Calculations on Ag on Al's site in YAl3N4 in Cm (an ordered alloy, on the 2a site with 4 N neighbours at a mean 1.96 Å) with HSE yield a r_min(Ag–N), charge state q = -1 of 2.22 Å, a distance of the Ag atom from the lattice site, charge -1 of 0.07 Å, a r_min(Ag–N), charge state q = -2 of 2.27 Å and a distance of the Ag atom from the lattice site, charge -2 of 0.14 Å.